A hafnium substitutional on zirconium in monoclinic ZrO<sub>2</sub> (in the growth that favours it most) was studied in r²SCAN with HSE06 band edges (remark: further charges may be stable), where its defect formation enthalpy with the Fermi energy at midgap equals 0.01 eV.
The hydrogen interstitial in Cd<sub>2</sub>OSe [I-42d] (in the growth that favours it most) was studied in r²SCAN with HSE06 band edges, where its defect formation enthalpy with the Fermi energy at midgap equals -0.26 eV.
Within r²SCAN with HSE06 band edges, a titanium substitutional on niobium in DyNbO<sub>4</sub> [I4<sub>1</sub>/a] (in the growth that favours it most) (remark: further charges may be stable) is found to have a defect formation enthalpy with the Fermi energy at midgap of 0.00 eV.
Within r²SCAN+rVV10 with HSE06 band edges, Fe on Zn's site in ZnMoTeO6 [P21212] (in the growth that favours it most) is found to have a defect formation enthalpy with the Fermi energy at midgap of -0.18 eV.
Within r²SCAN with HSE06 band edges, a chlorine substitutional on oxygen in Ba<sub>3</sub>SiO<sub>5</sub> [I4/mcm] (site 4c at 0 0 0, in the growth that favours it most) (remark: further charges may be stable) is found to have a defect formation enthalpy with the Fermi energy at midgap of 0.51 eV.
An aluminum substitutional on zirconium in ordered PbZr<sub>0.25</sub>Ti<sub>0.75</sub>O<sub>3</sub> [I4mm] (in the growth that favours it most) was studied in r²SCAN with HSE06 band edges (remark: further charges may be stable), where its defect formation enthalpy with the Fermi energy at midgap equals -0.13 eV.
A native oxygen interstitial in WO<sub>3</sub> [P-42<sub>1</sub>m] (in the growth that favours it most) was studied in r²SCAN with HSE06 band edges (remark: The perfect crystal gains by a distortion that a defect or a carrier set off in another calculation, so it is probably unstable at 0 K, and these numbers are for the undistorted form), where its defect formation enthalpy with the Fermi energy at midgap equals 2.51 eV.
A niobium antisite on the molybdenum site in Nb<sub>2</sub>MoO<sub>8</sub> [P1] (in the growth that favours it most) was studied in r²SCAN with HSE06 band edges, where its defect formation enthalpy with the Fermi energy at midgap equals 1.00 eV.